DFT results

crystal, space group, case, method, remark, substitutional energy [eV]
ordered In₀.₇₅Ga₀.₂₅Se, #156, "Hg substitutional on Ga (Hg_Ga), substituted fraction x = 1/4", rev-vdW-DF2, -, 0.96
silver indium selenide (AgInSe₂), #166, "Sc substitutional on In (Sc_In), substituted fraction x = 1/7", TM, doubtful: it includes the strain energy of another functional's geometry, -2.79
ordered Si₀.₅Ge₀.₅, #146, "Co substitutional on Si (Co_Si) (site 3 of 4), substituted fraction x = 1/24", HSE, doubtful: it includes the strain energy of another functional's geometry, 1.74
BiTe₂, #12, "S substitutional on Te (S_Te) (site 3 of 4), substituted fraction x = 1/24", PET-OMAD-S+D3(BJ) (machine-learned potential), -, -0.27